DFT results

| Crystal | Space group | System | Functional | Volume per atom [Å^3/atom] |
|---|---|---|---|---|
| In4NAs3 | P3m1 | at 1.5 GPa | MACE-MPA-0 (machine-learned potential) | 25.3 |
| HfTi3P2 | I4mm | - | PET-OMAD-S (machine-learned potential) | 15.0 |
| orthorhombic Ba₃SrCa₄Sb₄ | Amm2 | - | PET-OMat-S (machine-learned potential) | 37.5 |
| Nb2SbAu9 | P-3m1 | - | DFT-PBEsol | 17.9 |
| AgAlSeTe | Cc | - | DFT (r2SCAN) | 27.6 |
| rhombohedral ordered CdSe₀.₂Te₀.₈ | R3m | - | DFT-PBEsol | 32.9 |
| hexagonal TiPdPt | P6₃/mmc | - | DFT-PBEsol | 15.1 |
| MgCN2 | Pnma | at 3 GPa | PET-OMat-S (machine-learned potential) | 10.5 |